{"formula": "BaLa3SbTe3", "sg": "R3m", "xc": "r2SCAN+rVV10", "cell volume per atom [Å^3/atom]": 36.0}
{"formula": "tetragonal Y2Ru3Ge5", "sg": "No. 128", "xc": "r2SCAN", "formation energy [eV/atom]": -0.67}
{"formula": "AgReN2", "sg": "P-6m2", "xc": "r2SCAN", "formation energy [eV/atom]": -0.05}
{"formula": "trigonal ordered Ga0.5Al0.5N", "sg": "No. 156", "xc": "r2SCAN", "formation energy [eV/atom]": -1.13}
{"formula": "Fe3Co8Si5", "sg": "Pm-3m", "xc": "r2SCAN", "maximum magnetic moment on an individual atom [μ_B]": 3.12, "saturation magnetisation μ_0M_s [T]": 1.34, "spin polarization ratio at the Fermi energy (absolute value) [%]": 81, "E(lowest non-FM order) − E(FM) [meV per magnetic atom]": 113}
{"formula": "2H-gallium monosulfide", "measured": "bulk modulus = 37 GPa", "xc": "r2SCAN", "bulk modulus B [GPa]": 24}
{"formula": "orthorhombic Y2Sc2O4(OH)2Se", "sg": "No. 38", "xc": "vdW-DF-cx", "formation energy [eV/atom]": -2.81}
{"formula": "tetragonal CdZn2BeTe4", "sg": "No. 121", "xc": "HSE06", "calculated Eg [eV]": 2.52}
{"formula": "Ca2OSe", "sg": "Pmmm", "xc": "r2SCAN", "shear modulus [GPa]": 45, "Young's modulus of elasticity [GPa]": 111}
{"formula": "tetragonal SrY2Ga2O5S2", "sg": "No. 139", "xc": "DD-RSH-CAM with spin-orbit coupling", "calculated Eg [eV]": 3.98}
{"formula": "hexagonal Hf2BP (20-21)", "sg": "No. 194", "xc": "r2SCAN", "γ_surf [J/m2]": 2.10}
{"formula": "cubic FeCo7Si16", "sg": "No. 225", "xc": "r2SCAN", "formation energy [eV/atom]": -0.36}
{"formula": "monoclinic MgCuGaSn3As6", "sg": "No. 4", "xc": "r2SCAN+rVV10", "cell volume per atom [Å^3/atom]": 25.6}
{"formula": "KLa2AgTe4", "sg": "P2/m", "xc": "DD-r2SCANH with spin-orbit coupling", "offset of the lowest direct gap above the band gap computed with DD-r²SCANH [eV]": 0.25}
{"formula": "orthorhombic WPt3 (100)", "sg": "No. 59", "xc": "r2SCAN", "γ_surf [J/m2]": 2.06}
{"formula": "orthorhombic La2Au2Ti3O10", "sg": "No. 64", "xc": "HSE06", "cell volume per atom [Å^3/atom]": 13.1}
{"formula": "hexagonal HgXe35", "sg": "No. 187", "xc": "rev-vdW-DF2", "density [g cm⁻³]": 3.72, "energy above the convex hull of competing phases [meV atom⁻¹]": 7}
{"formula": "SrGeO3", "sg": "Pm-3m", "case": "(110) surface", "xc": "r2SCAN", "γ_surf [J/m2]": 1.31}
{"formula": "cubic Yb3Al2Si3O12", "sg": "No. 230", "xc": "HSE06", "calculated smallest valence-to-conduction band separation at the same k-point [eV]": 1.86}
{"formula": "orthorhombic PtSnTe", "sg": "No. 29", "xc": "r2SCAN", "shear modulus [GPa]": 60, "Young's modulus of elasticity [GPa]": 152}
{"formula": "orthorhombic Re23OsAl24Si24", "sg": "No. 38", "case": "H_i center", "xc": "r2SCAN", "single-atom hydrogen binding energy in the host [eV]": -1.57, "relaxation volume Ω_rel of an interstitial hydrogen atom [Å³]": 3.2}
{"formula": "monoclinic HgMnTe3O12", "sg": "No. 14", "xc": "r2SCAN+U", "shear modulus [GPa]": 29, "Young's modulus of elasticity [GPa]": 75}
{"formula": "tetragonal Zr9S2", "sg": "No. 141", "xc": "r2SCAN", "bulk modulus B [GPa]": 112}
{"formula": "Mn9Rh2Te9", "sg": "P-3", "xc": "r2SCAN", "cell volume per atom [Å^3/atom]": 23.2}
{"formula": "rhombohedral SrHf(BO3)2", "sg": "No. 148", "xc": "HSE06", "cell volume per atom [Å^3/atom]": 12.2}
{"formula": "orthorhombic Sc2SnO5", "sg": "No. 58", "xc": "r2SCAN", "net magnetization [μB/atom]": 0.00}
{"formula": "triclinic uranyl sulphate", "sg": "No. 2", "xc": "r2SCAN+rVV10", "bulk modulus B [GPa]": 26}
{"formula": "tetragonal RbNiO2", "sg": "No. 122", "case": "ion: O, by: vacancy, directions: 3", "xc": "a search for hops corrected in HSE06 (with a learned potential, which alone relaxed some or all structures)", "O vacancy migration barrier for 3D diffusion (HSE06) [eV]": 0.80}
{"formula": "monoclinic Cu2Ti3O8", "sg": "No. 12", "xc": "r2SCAN+U+rVV10", "bulk modulus B [GPa]": 150}
{"formula": "TlGaO2", "sg": "R-3m", "xc": "r2SCAN", "bulk modulus B [GPa]": 127}
{"formula": "rhombohedral ordered Ba0.75Ca0.25O", "sg": "No. 166", "xc": "HSE06", "net magnetization [μB/atom]": 0.00}
{"formula": "monoclinic Na2Ca3H2(PO4)2", "sg": "No. 14", "xc": "r2SCAN", "net magnetization [μB/atom]": 0.00}